{"formula": "intermetallic Mg3La", "sg": "P63/mmc", "case": "(0001)-oriented surface, t_film = 10.5 Å", "xc": "DFT-PBEsol", "surface energy [J/m²]": 0.80}
{"formula": "intermetallic Hf4TiZn5", "sg": "P4/mmm", "case": "(110)-oriented surface, t_film = 4.6 Å", "xc": "r2SCAN+SOC", "remark": "doubtful: it includes the strain energy of another functional's geometry", "surface energy [J/m²]": 1.99}
{"formula": "intermetallic SrTaIr2Al", "sg": "I-4m2", "case": "(100)-oriented surface, t_film = 8.4 Å", "xc": "vdW-DF-cx", "remark": "doubtful: it includes the strain energy of another functional's geometry", "surface energy [J/m²]": 1.89}
{"formula": "intermetallic MnFe2Ni", "sg": "P-6m2", "case": "(11-20)-oriented surface, t_film = 7.3 Å", "xc": "PET-OMat-S (machine-learned potential)", "surface energy [J/m²]": 2.63}
{"formula": "Mn2FeCo", "sg": "R3m", "case": "(11-20) surface, 4.9 Å film", "xc": "MACE-MPA-0 (machine-learned potential)", "surface energy [J/m²]": 2.58}
{"formula": "zirconium palladium silicide ZrPdSi", "sg": "P-62m", "case": "(10-10)-oriented surface, t_film = 22.8 Å", "xc": "r2SCAN+SOC", "remark": "doubtful: it includes the strain energy of another functional's geometry", "surface energy [J/m²]": 2.34}
{"formula": "barium lanthanum rhodium oxide Ba2LaRhO6", "sg": "Fm-3m", "case": "(110)-oriented surface, t_film = 9.0 Å", "xc": "r2SCAN+D3(BJ)", "remark": "doubtful: it includes the strain energy of another functional's geometry", "surface energy [J/m²]": 1.33}
{"formula": "intermetallic Sc4TiIr5", "sg": "P4/mmm", "case": "(110)-oriented surface, t_film = 8.7 Å", "xc": "DFT-HSE06", "remark": "doubtful: it includes the strain energy of another functional's geometry", "surface energy [J/m²]": 2.16}
{"formula": "intermetallic Ca5PdAg4", "sg": "P4/mmm", "case": "(101)-oriented surface, t_film = 7.1 Å", "xc": "PET-OMat-S (machine-learned potential)", "surface energy [J/m²]": 0.61}
{"formula": "CsBH4", "sg": "F-43m", "case": "(001)-oriented surface, t_film = 7.2 Å", "xc": "DFT-r2SCAN", "surface energy [J/m²]": 0.10}
{"formula": "calcium gold gallium germanide CaAu2GaGe", "sg": "P4/nmm", "case": "(100)-oriented surface, t_film = 8.6 Å", "xc": "r2SCAN+SOC", "surface energy [J/m²]": 0.91}
{"formula": "intermetallic Be2Hf", "sg": "P6/mmm", "case": "(11-20)-oriented surface, t_film = 5.6 Å", "xc": "DFT (LDA)", "remark": "doubtful: it includes the strain energy of another functional's geometry", "surface energy [J/m²]": 2.73}
{"formula": "rock-salt AmP", "case": "(001)-oriented surface, t_film = 8.4 Å", "xc": "PBEsol+SOC", "surface energy [J/m²]": 0.98}
{"formula": "intermetallic FePtNi2", "sg": "I4/mmm", "case": "(100)-oriented surface, t_film = 5.5 Å", "xc": "BEEF-vdW", "remark": "doubtful: it includes the strain energy of another functional's geometry", "surface energy [J/m²]": 2.10}
{"formula": "intermetallic Pt2NiCu3", "sg": "C2/m", "case": "(100)-oriented surface, t_film = 11.7 Å", "xc": "HSE12s", "remark": "doubtful: it includes the strain energy of another functional's geometry", "surface energy [J/m²]": 1.77}
{"formula": "LaTlSSe", "sg": "R3m", "case": "(11-20)-oriented surface, t_film = 8.6 Å", "xc": "SevenNet-0 (machine-learned potential)", "surface energy [J/m²]": 0.51}